At the r²SCAN on r²SCAN+rVV10 geometries level, a C atom (in a molecule with no bond to the surface; bonded to 3 H and N; one of 4 alike) of intact adsorbed Mo(NtBu)2(NMe2)2 on (101) surface of α-cristobalite SiO2 bearing 2.4 trimethylsiloxy and 2.4 OH groups per square nanometer (coverage 0.61 per nm²) (remark: one of several forms of this termination) shows a Bader charge of C (ground state) of 0.38 e, a Bader charge of C (with the core hole, counting its charge) of -0.77 e, an adsorbate's gain of Bader electrons with the core hole (which overstates the charge transfer) of 0.06 and a range of the initial-state C 1s shifts over the like atoms (highest less lowest) of 0.36 eV.